Calculated properties

| Compound | Space group | Theory | Result |
|---|---|---|---|
| LaPdPt4 | F-43m | DFT-r2SCAN | interband ε2 (0.5 eV) 81; interband ε2 (0.75 eV) 53; interband ε2 (1 eV) 54; interband ε2 (1.25 eV) 31; interband ε2 (1.5 eV) 28; interband ε2 (2 eV) 27 |
| Y2Pt2In | Cmmm, #65 | DFT-r2SCAN | interband ε2 (3 eV) 10; interband ε2 (5 eV) 8.4 |
| Pd6CuBi | P4/mmm, #123 | DFT-r2SCAN | interband ε2 (3 eV) 12; interband ε2 (5 eV) 5.6 |
| MgPd2 | C2/m, #12 | DFT-r2SCAN | interband ε2 (0.5 eV) 54; interband ε2 (0.75 eV) 33; interband ε2 (1 eV) 23; interband ε2 (1.25 eV) 23; interband ε2 (1.5 eV) 24; interband ε2 (2 eV) 20 |
| La2Pd4InAs3 | P-4m2 | DFT-r2SCAN | interband ε2 (3 eV) 10; interband ε2 (5 eV) 8.6 |
| Sr2Pd4PtSb3 | P-4m2, #115 | DFT-r2SCAN | interband ε2 (0.5 eV) 58; interband ε2 (0.75 eV) 32; interband ε2 (1 eV) 17; interband ε2 (1.25 eV) 15; interband ε2 (1.5 eV) 16; interband ε2 (2 eV) 14 |
| Mg6AlS8 | Fm-3m, #225 | DFT-r2SCAN | interband ε2 (3 eV) 0.10; interband ε2 (5 eV) 0.16 |
| Sc3Ni2IrSn3 | P-62m, #189 | DFT-r2SCAN | interband ε2 (0.5 eV) 7.3; interband ε2 (0.75 eV) 6.6; interband ε2 (1 eV) 17; interband ε2 (1.25 eV) 18; interband ε2 (1.5 eV) 19; interband ε2 (2 eV) 24 |
| ordered LaGa3.5Al0.5 | P-4m2, #115 | DFT-r2SCAN | interband ε2 (0.5 eV) 70; interband ε2 (0.75 eV) 71; interband ε2 (1 eV) 51; interband ε2 (1.25 eV) 40; interband ε2 (1.5 eV) 37; interband ε2 (2 eV) 27 |
| MgFe3Rh4 | Pmmm, #47 | DFT-r2SCAN | interband ε2 (3 eV) 20; interband ε2 (5 eV) 5.7 |
| MgAuZn11 | C2/m, #12 | DFT-r2SCAN | interband ε2 (0.5 eV) 152; interband ε2 (0.75 eV) 96; interband ε2 (1 eV) 65; interband ε2 (1.25 eV) 46; interband ε2 (1.5 eV) 40; interband ε2 (2 eV) 30 |
| Ba2Ir2ZnSn3 | Cm, #8 | DFT-r2SCAN | interband ε2 (3 eV) 9.8; interband ε2 (5 eV) 6.6 |
| Sc4Pt2Ga | R-3m, #166 | DFT-r2SCAN | interband ε2 (0.5 eV) 57; interband ε2 (0.75 eV) 38; interband ε2 (1 eV) 31; interband ε2 (1.25 eV) 26; interband ε2 (1.5 eV) 23; interband ε2 (2 eV) 12 |
| LaNi2P2 | I4/mmm, #139 | DFT-r2SCAN | interband ε2 (0.5 eV) 78; interband ε2 (0.75 eV) 44; interband ε2 (1 eV) 30; interband ε2 (1.25 eV) 15; interband ε2 (1.5 eV) 11; interband ε2 (2 eV) 8.9 |
| Y6Ru5Zn | Immm, #71 | DFT-r2SCAN | interband ε2 (0.5 eV) 77; interband ε2 (0.75 eV) 46; interband ε2 (1 eV) 40; interband ε2 (1.25 eV) 24; interband ε2 (1.5 eV) 20; interband ε2 (2 eV) 12 |
| CaNi2Sb2 | I4/mmm, #139 | DFT-r2SCAN | interband ε2 (0.5 eV) 29; interband ε2 (0.75 eV) 16; interband ε2 (1 eV) 10; interband ε2 (1.25 eV) 13; interband ε2 (1.5 eV) 14; interband ε2 (2 eV) 14 |
| Ni4Au2Sn7 | C2/m | DFT-r2SCAN | interband ε2 (0.5 eV) 79; interband ε2 (0.75 eV) 47; interband ε2 (1 eV) 33; interband ε2 (1.25 eV) 31; interband ε2 (1.5 eV) 28; interband ε2 (2 eV) 24 |
| La2NiPd3Ga2 | P3m1, #156 | DFT-r2SCAN | interband ε2 (3 eV) 10; interband ε2 (5 eV) 6.9 |
| LaMgPdCu | R3m, #160 | DFT-r2SCAN | interband ε2 (3 eV) 10; interband ε2 (5 eV) 6.0 |
| HfMn4In | F-43m, #216 | DFT-r2SCAN | interband ε2 (0.5 eV) 67; interband ε2 (0.75 eV) 49; interband ε2 (1 eV) 49; interband ε2 (1.25 eV) 32; interband ε2 (1.5 eV) 31; interband ε2 (2 eV) 24 |
| W2Mo5 | R-3m, #166 | DFT-r2SCAN | interband ε2 (3 eV) 24; interband ε2 (5 eV) 28 |
| Mg6ZnIn | P-6m2 | DFT-r2SCAN | interband ε2 (0.5 eV) 138; interband ε2 (0.75 eV) 104; interband ε2 (1 eV) 73; interband ε2 (1.25 eV) 56; interband ε2 (1.5 eV) 32; interband ε2 (2 eV) 19 |
| Zr4GaC3 | P6_3/mmc, #194 | DFT-r2SCAN | interband ε2 (3 eV) 11; interband ε2 (5 eV) 9.2 |
| LaPd2Bi2 | P2_1/m, #11 | r2SCAN+rVV10 | interband ε2 (3 eV) 11; interband ε2 (5 eV) 7.9 |